gaseous Ru(PhEt)Cl2, PhEt: ethylbenzene
functional: ωB97X-D3(BJ)
dipole moment: 8.34 D

amorphous-phase In2O3, O atom (bonded to 3 In; 3.13 Å from the defect) at an O vacancy holding one H (charge -1; as H on metal; the missing O was bonded to 3 In; nearest metals In at 1.7 Å, In at 1.9 Å, In at 2.2 Å, In at 3.3 Å and In at 3.7 Å)
functional: DFT-r2SCAN
remark: not checked against measurements; a learned potential made the glass; the structure isn't a minimum in HSE06; it may ionize in a larger cell; metals trap two of the electrons, and in HSE06 such forms are almost never as stable as charge +1; without the cell's charged background, about 0.2 eV higher per unit of positive charge; with the core hole its sign may differ
initial-state O 1s binding-energy shift (relative to its element's mean in the defect-free film): 0.01 eV
initial-state O 1s binding-energy shift (relative to the same atom without the defect): 0.07 eV

monoclinic HfO2 (P21/c), Y on Hf's site next to interstitial Cu, in its lowest form at each charge
functional: DD-r2SCAN
remark: not checked against measurements
relaxation volume (charge 0): 10.8 Å³
slope of the formation energy with tensile biaxial strain in the (001) plane (charge 0): -264 meV/%
slope of the formation energy with tensile strain under uniaxial stress along [100] (charge 0): -77 meV/%

amorphous Ga-Zn mixed oxide with a molar Ga-to-Zn ratio of 2:1, O atom (bonded to 2 Ga and 1 Zn at 1.85 to 1.94 Å), defect-free, quenched sample 7
functional: DFT-r2SCAN
remark: such values missed their lab check; a learned potential made the glass
quadrupole coupling C_Q of ¹⁷O: 5.27 MHz
field-gradient asymmetry η: 0.76

amorphous InGaZnO_x (In/Ga/Zn molar ratio 1/3/6), Zn atom (bonded to 4 O at 1.91 to 2.01 Å), defect-free, quenched sample 8
functional: HSE06 on r2SCAN geometries
remark: such values missed their lab check; a learned potential made the glass; the sign means little, as η is near 1
quadrupole coupling C_Q of ⁶⁷Zn: -22.1 MHz

Br-substituted R3m InGaZnO4 (O-site fraction 1.56%, dopant density 7.7×10²⁰ cm⁻³), crystal with Ga and Zn in separate layers, periodic array of neutral dopants, site beside 1 Ga and 3 Zn, at the undoped r2SCAN lattice, no spin-orbit coupling
functional: TASK on r2SCAN geometries
remark: not checked against measurements
Fermi level above the conduction band edge (undoped host with as many electrons in rigid bands): 0.918 eV
density of states at the Fermi level (undoped host with as many electrons in rigid bands): 1.5e+21 per eV per cm³

homogeneous gas reaction in which GeH4 and Al(CH3)2Cl swap ligands to yield GeH3Cl and AlH(CH3)2
functional: r2SCAN-D4//ωB97X-D3(BJ)
remark: not checked against measurements
reaction enthalpy at 298 K: 111.0 kJ/mol

the gas-phase ligand exchange SiH3I + BH3 → SiH4 + BH2I
functional: r2SCAN-D4//ωB97X-D3(BJ)
remark: not checked against measurements
reaction enthalpy at 298 K: -2.7 kJ/mol

tantalum(III) nitride (P-6m2, No. 187), freestanding 0.72-nm-thick (0001)-oriented thin film, 5 atomic layers, both faces Ta-terminated, with 6.7 F atoms/nm² adsorbed in an ordered layer on the top face
functional: RPBE on rescaled r2SCAN geometries
remark: not checked against measurements
adsorption energy per F atom (against ½ F2, negative if bound, without zero-point energy): -4.52 eV

2×1 dimer-reconstructed diamond(100) surface, one H per dimer atom, 1.01 nm² cell
functional: HSE06//r2SCAN+rVV10
highest occupied level of the slab's upper half (relative to vacuum): -4.87 eV
lowest unoccupied level of the slab's upper half (relative to vacuum): -0.55 eV

Al-site W at the coincidence interface of RuAl(110) on O-terminated α-quartz SiO2(0001), one solute atom per 1.26 nm², matched at 10:6 surface cells, rotated by 0°, SiO2 strained by 1.1% and -1%
functional: RPBE
remark: not checked against measurements; an idealized interface, with no sites tried inside the SiO2; the partner has distorted; the host has moments that may be an artifact; the interface was relaxed in a higher electronic state
segregation energy from a substitutional site in bulk RuAl (negative if bound) (most stable site): 0.63 eV

alpha-quartz silicon(IV) oxide, Ge–vacancy defect pair (Ge_Si–Vac_O), net spin 0 μB at charge 0 and 1 μB at charge -1
functional: HISS
remark: the same atoms are lower as another defect; from an extrapolated curve; such barriers missed their lab check, and real ones can be far lower
Marcus capture barrier (electron capture at charge 0): 0.12 eV

NF3 adsorbed on fluorinated anatase TiO2(101), with 5.2 terminal F and 5.2 bridging F per nm², coverage 0.86 per nm², intact
functional: r2SCAN+rVV10
remark: not checked against measurements
adsorption energy (negative if bound): -0.24 eV

bare amorphous Al2O3, recoil ejection of O from the surface, kick along the outward normal to the O atom, which has 2 O-Al bonds to the surface and is outermost, 1.11 nm² cell at 0 K, one trajectory after a recoil of 11.21 eV
functional: r2SCAN molecular dynamics
remark: a learned potential made the glass
gain in potential energy (at 56.4 fs): 8.94 eV
gain in potential energy (at 71.29 fs): 9.12 eV
gain in potential energy (at 89.53 fs): 9.36 eV

first intermediate in the aqueous cleavage of the Si-Si bond of SiH2(NH2)-SiH3 (a cluster model of silicon-rich nitride) by HF2⁻, 3 further explicit waters, etchant at 1 mol/L, associative path; at this point: adduct
functional: B3LYP-D4/C-PCM
Si-Si distance (bond to the leaving group): 2.354 Å
Si-F distance (new bond): 1.777 Å
angle between the new bond and the bond to the leaving group: 91 degrees

short-circuited Al(111)/wurtzite Al0.67Sc0.33N(0001)/Al(111) capacitor, 8 cation planes thick, ordered alloy with zigzag chains of the rarer cation, fcc Al strained to fit the film, abrupt single-domain model, polarized from bottom to top, with one N vacancy in the layer of cation plane 7 from the bottom, one per 55 Å², neutral cell
functional: PBEsol on r2SCAN+rVV10 geometries
remark: not checked against measurements; an electrode reconstructed
vacancy formation energy (relative to N2 at 0 K, uncorrected): 4.20 eV

pre-reaction complex of the gas-phase ligand exchange WH(O)F3 + AlH3 → WH2(O)F2 + AlH2F, singlet
functional: r2SCAN-D4//ωB97X-D3(BJ)
remark: not checked against measurements
enthalpy at 298 K relative to the separated reactants: -117.5 kJ/mol

iridium monosilicide (Pnma, No. 62), P_i diffusion, at rest P takes a site of Si and pushes that atom out, in the fastest direction, along [010]
functional: r2SCAN+rVV10 + harmonic transition-state theory on rescaled r2SCAN geometries and vibrations
remark: not checked against measurements; the lowest interstitial has a host atom off its site, which may take a high barrier to reach; in the undisturbed crystal it would dissolve less, bind to vacancies more strongly and perhaps move faster; one saddle of the network is mostly a move of host atoms, with an assumed prefactor; one hop wasn't confirmed by a DFT saddle, so a barrier may be higher; most of the impurity would be trapped at vacancies, so a measured diffusivity would be lower
log10 of the diffusivity in m²/s (100 °C): -24.8
log10 of the diffusivity in m²/s (400 °C): -17.0
log10 of the diffusivity in m²/s (800 °C): -13.4
activation energy of diffusion (Arrhenius slope at 400 °C): 1.29 eV
log10 of the diffusion prefactor D0 in m²/s (400 °C): -7.3

molybdenum (Im-3m, No. 229), titanium atoms randomly occupying molybdenum lattice sites, 25.0 per 100 lattice sites
functional: r2SCAN on PBEsol geometries
rough share of the projected density of states at the Fermi level (on Mo): 65 %
rough share of the projected density of states at the Fermi level (on Ti): 35 %

SiH3Cl(ads) → SiH2Cl(ads) + H(ads) on Si-terminated NiSi2(111), PF3-precovered at 1.7 nm⁻², 1.15 nm² cell
functional: optB88-vdW//rev-vdW-DF2
remark: the same calculation in rev-vdW-DF2 missed its lab check on clean surfaces' barriers
activation barrier from the adsorbed reactant: 0.75 eV
energy of the transition state relative to the gas-phase reactant: 0.33 eV
energy of the transition state less that on the clean surface, both relative to the gas: 0.12 eV

N vacancy plus O close to the interface between HfO2 and the (0001) face of GaN, 1.5 Å into the GaN from interface 1, the Ga face, (0001), of GaN against HfO2
functional: HISS
remark: one site in one model; a metastable level in HSE06; its depth differs with its charge; the same calculation in HSE06 missed its lab check
transition level above valence band of GaN (0/-1): 3.30 eV

titanium carbosilicide (P63/mmc, No. 194), vacancy-mediated migration of In, on Si's site, paired with a vacancy of Si
functional: PBEsol on r2SCAN geometries
remark: not checked against measurements
solute-vacancy binding energy (positive if they attract): -0.01 eV

β-Si3N4 (P63/m), Al on Si's site next to Ti on Si's site, charge 0, spin 1/2, about C1 symmetry, nucleus: N with 2 Si at 1.77 Å and 1 Al at 1.90 Å, with the most spin
functional: DFT-HSE06
net p spin on the atom (in its PAW sphere): 0.461 electrons

RuTi (Pm-3m), Re migration by the vacancy mechanism, on Ru's site, paired with a vacancy of Ru
functional: RPBE on r2SCAN geometries
remark: not checked against measurements
solute-vacancy binding energy (positive if they attract): -0.02 eV